Calculated properties

Task: estimate the r2SCAN+rVV10 result for cubic HfO2(111) (distorted by relaxation) on top of hexagonal Co(0001) (remark: it rests on a soft mode; this method missed its lab check).
Answer: film's static dielectric constant along the surface normal 41.0

Task: estimate the r2SCAN+rVV10 result for ferroelectric orthorhombic ZrO2(100) on top of orthorhombic NiSi(001) (remark: this method missed its lab check).
Answer: film's static dielectric constant along the surface normal 21.0

Task: estimate the r2SCAN+rVV10 result for trigonal La2O3(0001) on top of bcc Nb(111) (remark: this method missed its lab check).
Answer: film's static dielectric constant along the surface normal 25.1

Task: estimate the r2SCAN+rVV10 result for trigonal Mg(OH)2(0001) on top of cubic FeCo(110) (remark: this method missed its lab check).
Answer: film's static dielectric constant along the surface normal 4.17

Task: estimate the r2SCAN+rVV10 result for monoclinic Ta2O5(100) on top of fcc Pd(111) (remark: this method missed its lab check).
Answer: film's static dielectric constant along the surface normal 28.1